{"compound": "otherwise clean Si(001)-2×1, strained by −3.0% in its plane", "system": "reaction Cl* + H* → HCl(g) (recombinative desorption) at the two atoms of one dimer (Si-Cl and Si-H), 2.22 nm² cell", "method": "RPBE//r2SCAN+rVV10", "remark": "r2SCAN+rVV10 missed its lab check on barriers; no saddle was found", "activation energy [eV]": 2.22}
{"compound": "fluorinated α-Al2O3 (0001) surface with an F coverage of 15.3 nm⁻²", "system": "ligand transfer F* + BBr3 → Br* + BFBr2, which hands Br to a top Al atom (originally bonded to 3 O and 3 F), periodic surface cell, 1.37 nm² in area", "method": "ωB97M-V//r2SCAN+rVV10", "remark": "r2SCAN+rVV10 missed its lab check on barriers; a surface atom is also pulled from its site", "activation energy Ea, referenced to the adsorbed state [eV]": 2.66, "ΔETS (relative to the separated reactants) [eV]": 2.29, "reverse barrier from the adsorbed products [eV]": 0.74, "overall activation barrier including product desorption (maximum energy increase from any state to a subsequent one) [eV]": 2.66}
{"compound": "methylated amorphous SiO2 with 2.8 × 10¹⁴ Si-CH3/cm² and 1.4 × 10¹⁴ OH/cm² (SiOCH model)", "system": "reaction C4H7O2* + H* → nPrCOOH at a full inhibitor layer of butanoic acid (bound by nPrCOOH + OH* → C4H7O2* + H2O; 0.7 per nm²), 1.45 nm² of surface per supercell", "method": "rev-vdW-DF2//r2SCAN+rVV10", "remark": "r2SCAN+rVV10 missed its lab check on layers' densities and losses; one patch of a glass that a learned potential made; the products lie above the transition state; the saddle may be that of another motion; the slab may have a lower form", "activation barrier [eV]": 0.56}
{"compound": "clean monoclinic HfO2(-111)", "system": "reaction Hf(NMe2)4 → Hf(NMe2)3* + NMe2* (dissociative adsorption), slab model with a 1.31 nm² lateral cell", "method": "HSE06-D3(BJ)//r2SCAN+rVV10", "remark": "r2SCAN+rVV10 missed its lab check on barriers; a higher saddle may lie on the way; other bonds change too; the saddle covers only a later part of the step", "Ea (relative to the adsorbed state) [eV]": 1.15, "energy of the transition state above the separated reactants [eV]": -2.90, "reverse barrier [eV]": 0.38}
{"compound": "AlN(0001), with NH2 on three in four of the top Al atoms and NH3 on the rest", "system": "reaction N-H* + Ru(dmbd)(CO)3 → N-Ru(CO)3(dmbd·H)* (Ru(dmbd)(CO)3 = tricarbonyl(2,3-dimethylbutadiene)ruthenium), 1.00 nm² cell", "method": "ωB97M-V//r2SCAN+rVV10", "remark": "r2SCAN+rVV10 missed its lab check on barriers; the polar slab has an unscreened field", "activation energy Ea referenced to the adsorbed state [eV]": 2.77, "saddle-point energy relative to the isolated reactants [eV]": 2.06}
{"compound": "otherwise H-covered Si(001)-2×1, with its top layer of Ge", "system": "reaction PHC(CH3)3* → PH2* + CH2C(CH3)2(g) (β-hydride elimination; the group's β H atom goes to the P atom that bore the alkyl) at the two atoms of one dimer (Ge-PHC(CH3)3 and Ge-H), 2.36 nm² cell", "method": "ωB97M-V//r2SCAN+rVV10", "remark": "not checked against measurements; a lower path may exist", "activation energy [eV]": 3.23, "reverse barrier from the adsorbed products [eV]": 2.26}
{"compound": "H-terminated Ge(100)-(2×1) with one H per dimer atom", "system": "reaction Ge-H* + TiCl4 → Ge-TiCl3* + HCl (ligand exchange on a hydrogen-ended surface), slab model with a 1.28 nm² lateral cell", "method": "r2SCAN+rVV10", "remark": "not checked against measurements", "Ea (relative to the adsorbed state) [eV]": 1.31, "energy of the transition state above the separated reactants [eV]": 0.88, "reverse barrier from the adsorbed products [eV]": 0.28, "effective energy barrier including the desorption step (largest climb from any state to any later state) [eV]": 1.31}
{"compound": "Cu(111) surface, no adsorbates or surface termination groups", "system": "reaction SiMe3(NMe2) → SiMe3* + NMe2* (dissociative adsorption), slab model with a 0.88 nm² lateral cell", "method": "r2SCAN+rVV10", "remark": "this method missed its lab check on barriers", "Ea (relative to the adsorbed state) [eV]": 1.80, "energy of the transition state above the separated reactants [eV]": 0.87, "reverse barrier [eV]": 1.33, "overall energy barrier (largest rise from any state to a later one) [eV]": 1.80}